At the PBEsol level, hexagonal ZnAuTi$_4$C$_2$ [P-6m2] (remark: doubtful: the average over energy may be far from the value at the Fermi level itself, and can even change the other way) shows a density of states within about 0.2 eV of the Fermi level of 0.711 states/eV per atom.
At the r2SCAN level, hexagonal SnAuSc [P6$_3$mc] shows a density of states within about 0.2 eV of the Fermi level of 0.225 states/eV per atom.
At the vdW-DF-C09 level, tetragonal ZnIr$_2$V [P4/mmm] shows a density of states within about 0.2 eV of the Fermi level of 0.754 states/eV per atom and a mean Fermi velocity of 4.973 10⁵ m/s.
According to N12, orthorhombic Rh$_5$Sb$_3$ [Cmmm] has a density of states within about 0.2 eV of the Fermi level of 0.898 states/eV per atom.
According to HSE06, monoclinic ordered PbSi$_{0.5}$Ge$_{1.5}$ [Cm] (keeping the Sn$_2$SiGe$_3$ lattice) has a density of states within about 0.2 eV of the Fermi level of 0.020 states/eV per atom.
At the HSE06 level, orthorhombic In$_2$Ir$_3$CoZr$_2$ [C222] (biaxial ε$_∥$ = +3%, (010) plane) shows a density of states within about 0.2 eV of the Fermi level of 0.219 states/eV per atom, a spin polarisation near the Fermi level of 54.67 %, a largest spin moment on one atom of 1.796 μB, an energy relative to the unstrained cell of -120.8 meV/atom and a mean in-plane stress, positive in tension of 1.058 GPa.
At the rev-vdW-DF2 level, tetragonal ZrHf$_2$Mg$_2$ [I4/mmm] shows a density of states within about 0.2 eV of the Fermi level of 0.702 states/eV per atom.
According to TM, tetragonal HfAsSb [P4/nmm] has a density of states within about 0.2 eV of the Fermi level of 0.329 states/eV per atom.
According to PBEsol, tetragonal Zr$_2$N [P4$_2$/mnm] has a density of states within about 0.2 eV of the Fermi level of 0.511 states/eV per atom.
According to BEEF-vdW, rhombohedral ordered Ta$_{0.5}$Nb$_{0.5}$C [R3m] has a density of states within about 0.2 eV of the Fermi level of 0.099 states/eV per atom.
At the WC level, trigonal Hf$_2$YN$_3$ [P-3m1] (-2% axial strain in the [0001] direction) shows a density of states within about 0.2 eV of the Fermi level of 0.253 states/eV per atom.
According to HSE06, tetragonal AgRh$_2$Y$_3$ [P4/mmm] (remark: doubtful) has a density of states within about 0.2 eV of the Fermi level of 0.694 states/eV per atom.
According to M06-SX, hexagonal Au$_2$ScHgSi$_2$ [P-6m2] (biaxial ε$_∥$ = +3%, (0001) plane) has a density of states within about 0.2 eV of the Fermi level of 0.240 states/eV per atom.
According to PBEsol, tetragonal Ga$_6$Ca [P4/mmm] has a density of states within about 0.2 eV of the Fermi level of 0.297 states/eV per atom.
According to r2SCAN+rVV10, trigonal SnTaZrSe$_6$ [P3m1] has a density of states within about 0.2 eV of the Fermi level of 0.292 states/eV per atom.
At the MS-PBEl level, Ta2Si3C4Ge [I-4m2] (-1.5% biaxial strain in the (110) plane) shows a density of states within about 0.2 eV of the Fermi level of 0.516 states/eV per atom, an energy relative to the unstrained cell of 4.494 meV/atom and a mean in-plane stress, positive in tension of -3.388 GPa.
According to PBEsol, orthorhombic PbHf$_2$ [Cmcm] has a density of states within about 0.2 eV of the Fermi level of 0.799 states/eV per atom.
According to LDA, tetragonal Co$_4$Fe$_3$Ge [P4/mmm] (at p = 2 GPa) has a density of states within about 0.2 eV of the Fermi level of 0.947 states/eV per atom, a spin polarisation near the Fermi level of -59.96 % and a largest spin moment on one atom of 2.754 μB.
According to HSE06, trigonal RuNb$_2$TiN$_4$ [P-3m1] has a density of states within about 0.2 eV of the Fermi level of 0.585 states/eV per atom.
According to HSE06, BaLaZr2O5 [P4/mmm] has a density of states within about 0.2 eV of the Fermi level of 0.131 states/eV per atom.
According to rMS-RPBEl, rhombohedral Al$_4$PtSi [R-3m] has a density of states within about 0.2 eV of the Fermi level of 0.296 states/eV per atom.
According to r2SCAN, monoclinic VB$_3$ [C2/m] has a density of states within about 0.2 eV of the Fermi level of 0.174 states/eV per atom.
According to LDA, V3Nb [P4/mmm] (on the lattice of V3W) has a density of states within about 0.2 eV of the Fermi level of 1.632 states/eV per atom and a mean Fermi velocity of 3.699 10⁵ m/s.
According to MS-B86bl, monoclinic AlInBSb$_3$ [Cm] has a density of states within about 0.2 eV of the Fermi level of 0.024 states/eV per atom.